First-principles data

Formula, Space group, Theory, Remark, Result
Zr₃Fe, "C2/m, no. 12", r2SCAN + SOC, -, magnetic anisotropy constant 0.11 MJ/m³
KCd₂F₆, "P-31m, no. 162", HSE06, -, calculated band gap 0.35 eV
RbVSe₂, "Fddd, no. 70", r2SCAN, "With all its spins parallel, the crystal lies 49 meV per spin above this order in r2SCAN+rVV10, which is far more than in the model. So its spins don't follow the model, and none of these values can be relied on", Curie Weiss temperature -0.64 K
RbCu₂TaTe₄, "Ama2, no. 40", r2SCAN + SOC, "The undoped crystal's own electrons and holes change the coefficient by 10 μV/K or more up to 10¹⁸ per cm³ at 900 K, and the second set's often at heavier doping and lower temperature too. Those values hang on the gap, and on giving electrons and holes the same relaxation time. r2SCAN usually makes a gap too narrow. HSE06 gives these bands a gap of 1.70 eV", "undoped Seebeck coefficient (a, 600 K) 809 μV/K; undoped Seebeck coefficient (b, 600 K) 560 μV/K; undoped Seebeck coefficient (c, 600 K) 224 μV/K"